Calculated properties

[PBEsol] cubic BAs (F-43m), Se on As's site, charge +1: Se–B distance to the 4 nearest B neighbors = 2.10 Å, Se–B bond-stretching stiffness for each of the 4 B atoms closest to Se = 5.2 eV/Å²